First-principles data

Q: What does r²SCAN+rVV10 give for Sb3TeSe3 in I-43m?
A: The modulus of elasticity in shear is 11 GPa and the modulus of elasticity in tension is 30 GPa.

Task: estimate the DFT-r2SCAN result for SrPdAs in P6_3/mmc.
Answer: modulus of elasticity in shear 31 GPa and modulus of elasticity in tension 82 GPa

Task: estimate the DFT-PBEsol result for Heusler Cu2ZrIn.
Answer: modulus of elasticity in shear 57 GPa and modulus of elasticity in tension 149 GPa

Q: What does DFT-r2SCAN give for Li2ZnNb4O12 in P1?
A: The modulus of elasticity in shear is 60 GPa and the modulus of elasticity in tension is 153 GPa.